Computed values

Co2NiPtAl4 (Pmm2) / HISS / average DOS within approximately ±0.2 eV of the Fermi level 0.199 states/eV per atom / spin polarisation near the Fermi level 2.65 % / highest spin moment of any atom 1.429 μ_B
Mg2Fe2Ge2N (C2/m), +0.5% biaxial strain in the (010) plane / r2SCAN meta-GGA / average DOS within approximately ±0.2 eV of the Fermi level 0.496 states/eV per atom / E_strained − E_unstrained 0.268 meV atom⁻¹ / average in-plane normal stress (+ tensile, − compressive) 0.603 GPa